Computed values

| crystal | space group | case | method | remark | defect formation enthalpy ΔH_f [eV] |
|---|---|---|---|---|---|
| rhombohedral boron subarsenide | R-3m, No. 166 | neutral antisite As on the B sublattice (next to 6 B), 56-atom cell, As-rich | DFT-PBEsol | - | 4.25 |
| NbSi2 | P3212 | neutral Si vacancy, 27-atom cell, Nb-rich | DFT-PBE | - | 1.73 |
| tetragonal TiSnS4 | I-4, No. 82 | neutral Ti vacancy, 30-atom cell, from the pure elements | DFT-PBE | doubtful: it includes the strain energy of another functional's geometry | 4.12 |
| hexagonal MgIn5 | P-62m, No. 189 | neutral B in an interstitial position, 36-atom cell, In-rich | PET-OMAD-S (machine-learned potential) | - | 1.82 |
| cubic calcium sulphate | F-43m, No. 216 | neutral O vacancy, 24-atom cell, from the pure elements | SevenNet-l3i5 (machine-learned potential) | - | 3.00 |
| orthorhombic Ag2Ti2SiGe | Pmn21, No. 31 | neutral Ti vacancy (7-fold site), 24-atom cell, from the pure elements | DFT-r2SCAN | - | 1.74 |
| trigonal In3As2Sb | P3m1, No. 156 | neutral As vacancy (site 1 of 2), 24-atom cell, from the pure elements | DFT-PBEsol | doubtful | 1.95 |
| rhombohedral scandium aluminate | R3c, No. 161 | neutral O vacancy, 40-atom cell, from the pure elements | MACE-MPA-0+D3(BJ) (machine-learned potential) | - | 6.59 |
| NaCl-type tin monophosphide | - | neutral P vacancy, 32-atom cell, P-rich | PET-MAD-S 1.6 (machine-learned potential) | - | 1.07 |
| rhombohedral InGa2AlAs4 | R3m, No. 160 | neutral Ga interstitial, 32-atom cell, from the pure elements | PET-OMat-S+D3(BJ) (machine-learned potential) | - | 2.06 |
| monoclinic ordered InP0.2As0.8 | Cm, No. 8 | neutral As vacancy (site 3 of 4), 30-atom cell, from the pure elements | PET-OMat-S (machine-learned potential) | - | 2.11 |
| stannite Cu2CdSnTe4 | - | neutral Cd vacancy, 32-atom cell, from the pure elements | WC | - | 1.27 |
| zinc-blende titanium monocarbide | F-43m, No. 216 | neutral C vacancy, 32-atom cell, Ti-rich | MACE-MPA-0 (machine-learned potential) | - | 0.15 |
| rhombohedral Hf3Ge3N8 | R3, No. 146 | neutral N interstitial, 28-atom cell, from the pure elements | DFT-PBEsol | - | 1.50 |
| rhombohedral Ge4SSe2Te | R3m, No. 160 | neutral Te interstitial, 32-atom cell, from the pure elements | optB88-vdW | doubtful: it includes the strain energy of another functional's geometry | 2.03 |
| marcasite-type RuAs2 | Pnnm | neutral As-on-Ru antisite, 24-atom cell, Ru-rich | SevenNet-0 (machine-learned potential) | - | 2.02 |
| hexagonal rubidium fluoride | P63/mmc, No. 194 | neutral F vacancy, 32-atom cell, F-rich | SevenNet-l3i5 (machine-learned potential) | - | 4.26 |
| Zn4TeSe3 | P-43m | neutral Zn vacancy, 32-atom cell, from the pure elements | PET-OMat-S (machine-learned potential) | - | 2.65 |
| tetragonal Na2Re2AsP | P4mm, No. 99 | neutral Re vacancy, under +3% of biaxial strain in the (001) plane, 24-atom cell, from the pure elements | optB88-vdW | doubtful: it includes the strain energy of another functional's geometry | -0.52 |
| hexagonal delafossite copper scandium oxide | - | neutral Cu vacancy, 32-atom cell, from the pure elements | MACE-MPA-0+D3(BJ) (machine-learned potential) | - | 1.00 |
| tetragonal Ba2ZrHfO6 | P4/mmm, No. 123 | neutral Ba interstitial, 30-atom cell, from the pure elements | revPBE | doubtful: it includes the strain energy of another functional's geometry | 12.07 |
| tetragonal ordered Mg0.5Hg0.5S | P-4m2, No. 115 | neutral Mg interstitial, 32-atom cell, from the pure elements | DFT-r2SCAN | - | 0.31 |
| orthorhombic platinum silicide | - | neutral antisite Si on the Pt sublattice, 32-atom cell, Pt-rich | DFT-r2SCAN | doubtful: it includes the strain energy of another functional's geometry | 4.87 |
| fluorite-type cobalt disilicide | - | neutral Si vacancy, 24-atom cell, Co-rich | DFT-PBE | - | 1.69 |
| SnO | Pmn21 | neutral H interstitial, under +2.4% of biaxial strain in the (010) plane, 32-atom cell, Sn-rich | DFT-r2SCAN | doubtful: it includes the strain energy of another functional's geometry | 1.08 |
| trigonal HfNbS4 | P-3m1, No. 164 | neutral Li in an interstitial position, 24-atom cell, from the pure elements | rVV10 | doubtful: it includes the strain energy of another functional's geometry | -1.80 |
| Au4Al5Ga3 | P-43m | neutral Al vacancy (site 2 of 3), 24-atom cell, from the pure elements | DFT-PBE | doubtful | 1.05 |
| spinel FeCr2S4 | Fd-3m | neutral Cr vacancy, 28-atom cell, from the pure elements | MACE-MPA-0 (machine-learned potential) | - | 2.02 |
| G-phase V6Ni16Si7 | - | neutral Si vacancy (site 2 of 2), 29-atom cell, from the pure elements | DFT-PBE | - | 2.46 |
| monoclinic ordered Si0.5Sn0.5 | Cm, No. 8 | neutral Si vacancy (site 2 of 5), 30-atom cell, Sn-rich | r²SCAN+rVV10 | doubtful: it includes the strain energy of another functional's geometry | 2.28 |
| L12 Mg3Sn | - | neutral antisite Mg on the Sn sublattice, 32-atom cell, Sn-rich | WC | doubtful | 1.00 |
| Cu2InAlO4 | P-3m1 | neutral Cu vacancy, 32-atom cell, from the pure elements | DFT-PBEsol | - | 1.20 |